Calculated properties

Mo_2 on TiN(111) with the next N plane completely substituted by F, minimum-energy configuration found, non-reacted with the surface; RPBE (remark: the same calculation in r2SCAN+rVV10 missed its lab check; rests on an intact structure that is metastable against reacting with the surface; a cluster changed between flat and heaped in this method; an idealized termination); island binding energy per atom with respect to well-separated adatoms (> 0 if bound) 1.81 eV; energy cost of splitting off one atom as an isolated adatom 3.63 eV; per-atom energy with the bulk metal as zero 3.83 eV; average binding energy per atom of the supported cluster, free-atom reference (positive = bound) 1.82 eV
Ta cluster with 3 atoms on H-covered Si(111), at one H per top Si atom, most stable structure found, including reactions with the surface; rev-vdW-DF2 (remark: the same calculation in r2SCAN+rVV10 missed its lab check; it reacts with the surface, and a lower structure may well be missing); island binding energy per atom with respect to well-separated adatoms (> 0 if bound) 1.51 eV; per-atom energy with the bulk metal as zero 2.02 eV; average binding energy per atom of the supported cluster, free-atom reference (positive = bound) 6.24 eV